{"compound": "CaTaO3", "space_group": "Cmcm", "method": "r2SCAN+rVV10", "cell volume per atom [Å^3/atom]": 12}